Simulation summary

crystal  symmetry  case  theory  remark  result
monoclinic HfO2  P21/c  Ca on Hf's site next to interstitial H  PBE0  the host may rearrange around Ca_Hf–H_i(+2); the host may rearrange around Ca_Hf–H_i(+1)  (2+/1+) defect level above the top of the valence band 0.62 eV
Al3AgAs2Te2  P-4m2, tetragonal  Tb substitutional on Ag  r2SCAN+rVV10 with HSE06 band edges  further charges may be stable  no-phonon line energy for hole trapping by the defect in charge state +1 0.93 eV; lattice reorganization energy λ (h⁺ capture, initial q = +1) 0.10 eV; free-to-bound emission peak (radiative hole capture, initial q = +1) 0.83 eV; photoluminescence linewidth at 300 K for recombination of a valence-band hole with the defect in charge state +1 0.17 eV
SrNdCuS$_{3}$  Pnma, no. 62  (100)-oriented surface, S termination above Nd and S, from the bulk band edges  DFT-HSE06  4f levels left out  ionization energy 5.7 eV
Li2SrGeS4  I-42m  (100) surface, ending in 2 S over Li2SrGe  DFT-r2SCAN  -  change in distance of the outermost S atoms from the slab midplane on relaxation 0.09 Å